Simulation summary

Cs3SbTe3 (No. 160) by DFT-r2SCAN => electron effective mass 0.51 electron masses
NaAg2TlCl6 (No. 146) by WC => electron effective mass 0.49 electron masses
Y2C3N6 (No. 12) by DFT-r2SCAN => electron effective mass 0.80 electron masses
In4Se3S3 (No. 8) by optPBE-vdW => electron effective mass 0.13 electron masses
MgZn3S2Te2 (No. 38) by PBEsol+D3(BJ) => electron effective mass 0.15 electron masses
PbB2Se3S (No. 5) by DFT-r2SCAN (remark: doubtful) => electron effective mass 0.82 electron masses
In2Sn2IBr5 (No. 8) by DFT-PBEsol => electron effective mass 0.50 electron masses
InGa3P3Sb (No. 156) by DFT-HSE06 => electron effective mass 0.17 electron masses
CdBeSSe (No. 115) by rev-vdW-DF2 => electron effective mass 0.18 electron masses
Na3As (No. 221) by DFT-HSE06 => electron effective mass 0.22 electron masses
NaCaP (No. 216) by mBEEF => electron effective mass 0.72 electron masses
K2GeF2Cl4 (No. 139) by DFT-HSE06 => electron effective mass 0.62 electron masses